DFT results

rMS-RPBEl run on ScTi2N3 (P-3m1), keeping the ScHf2N3 lattice finished: density of states within about 0.2 eV of the Fermi energy = 0.371 states/eV per atom
AM05 run on InAlSb2 (Cm), on the lattice of GaAlSb2 (remark: doubtful: it relaxed to a cell whose proportions differ from the given one's by over 8%) finished: density of states within about 0.2 eV of the Fermi energy = 0.352 states/eV per atom, Fermi-surface average of v_F = 10.21 10⁵ m/s